DFT results

1. ordered Ta₀.₅Nb₀.₅N (Cm), neutral point defect V(Ta) (3-fold site), vs. pure elements, 24 atoms/cell: PBE formation enthalpy 4.31 eV
2. Sn3SSe5 (Cm), sheet, 2 layers: LDA (remark: doubtful) E_vac − E_CBM 5.50 eV